Formula, Space group, Case, Functional, Remark, Result
CaY3Pt8, "P3m1, #156", "point defect Ir_Pt (site 2 of 4), 1/24 substitution", DFT-PBEsol, -, electronic DOS in a window of about ±0.4 eV centered on the Fermi energy 0.636 states/eV per atom
Ca3PdAg2, "P4/mmm, #123", "point defect Ni_Pd, 1/4 substitution", AM05, -, electronic DOS in a window of about ±0.4 eV centered on the Fermi energy 0.584 states/eV per atom
Fe3CoPd2Ni6, Pm, "Cu substituting for Fe (next to 9 Ni and 3 Pd), 1 in 6", DFT-PBEsol, -, electronic DOS in a window of about ±0.4 eV centered on the Fermi energy 0.844 states/eV per atom; spin polarization P close to the Fermi level -50.23 %; cell spin magnetic moment 25.88 Bohr magnetons; largest single-site spin moment (m_max) 2.906 Bohr magnetons
In2AlN2As, "Imm2, #44", "point defect Ge_In, 1/10 substitution", DFT-PBEsol, -, electronic DOS in a window of about ±0.4 eV centered on the Fermi energy 0.111 states/eV per atom
TlTe, "C2/c, #15", "point defect Zn_Tl, 1/16 substitution", DFT-PBEsol, doubtful, electronic DOS in a window of about ±0.4 eV centered on the Fermi energy 0.214 states/eV per atom
Au6Si, P4/mmm, "neutral Au vacancy (site 2 of 3), 28-atom cell", r2SCAN+D4, -, electronic DOS in a window of about ±0.4 eV centered on the Fermi energy 0.309 states/eV per atom
PtPd3Al3Si, R3, "Ga substituting for Pt, 1 in 4", DFT-PBEsol, -, electronic DOS in a window of about ±0.4 eV centered on the Fermi energy 0.271 states/eV per atom
Sc3Pt2Zn9, C2/m, "neutral Zn vacancy (8-fold site), 28-atom cell", DFT-HSE06, -, electronic DOS in a window of about ±0.4 eV centered on the Fermi energy 0.424 states/eV per atom
GdNi2O4, "I41/a, #88", "point defect Zn_Ni, 1/8 substitution", DFT-PBEsol, -, electronic DOS in a window of about ±0.4 eV centered on the Fermi energy 0.638 states/eV per atom; spin polarization P close to the Fermi level -44.25 %; cell spin magnetic moment 31.99 Bohr magnetons; largest single-site spin moment (m_max) 6.864 Bohr magnetons
Pd2AgSn2, "P-3m1, #164", -, MGGAC, -, electronic DOS in a window of about ±0.4 eV centered on the Fermi energy 0.304 states/eV per atom
MgCu4In, "F-43m, #216", -, r2SCAN+rVV10, -, electronic DOS in a window of about ±0.4 eV centered on the Fermi energy 0.381 states/eV per atom
Sn4C2AsSe, Amm2, -, DFT-r2SCAN, -, electronic DOS in a window of about ±0.4 eV centered on the Fermi energy 0.239 states/eV per atom